DFT results

B3LYP-D4/C-PCM with 12 explicit outer waters gives [GaCl5]²⁻(aq) (TBP geometry, singlet) (remark: a species often fell apart among outer waters) a ⟨d(Ga–Cl)⟩ of 2.349 Å, a number of solute–outer water hydrogen bonds with the solute as donor of 0.00 and a total number of HBs accepted from the outer solvating waters of 8.

B3LYP-D4/C-PCM with 12 explicit outer waters predicts that [GaCl4]− in water (four-coordinate tetrahedral, total spin 0) has a ⟨d(Ga–Cl)⟩ of 2.220 Å, a number of solute–outer water hydrogen bonds with the solute as donor of 0.00 and a total number of HBs accepted from the outer solvating waters of 4.